Calculated properties

Task: estimate the r2SCAN result for Ba2CaCu4O8 in Cmmm.
Answer: average volume per atom 13.4 Å3/atom

Q: What does r2SCAN give for La6ZnSn2 in P-62m?
A: The bulk modulus K is 45 GPa.

Task: estimate the r2SCAN+rVV10 result for TlNBr in P21/c.
Answer: mean atoms-in-molecules (AIM) charge on Tl 0.67 e, mean atoms-in-molecules (AIM) charge on N -0.02 e and mean atoms-in-molecules (AIM) charge on Br -0.65 e

Q: What does r2SCAN give for NaSrIrH6 in F-43m?
A: The formation energy from the elements is -0.65 eV per atom.